{"compound": "monoclinic ZrO2", "space_group": "P21/c", "system": "Cl on O's site next to F on O's site, charge -1, spin 1/2, on the O site with 3 Zr at a mean 2.09 Å and the O site with 3 Zr at a mean 2.09 Å, about C1 symmetry", "method": "DD-PBE0 on HSE06 geometries", "remark": "this charge is never the stable one", "total spin population on the Cl atoms [electrons]": 0.01, "total spin population on the F atoms [electrons]": 0.00, "total spin population on the O atoms [electrons]": 0.29, "total spin population on the Zr atoms [electrons]": 0.69}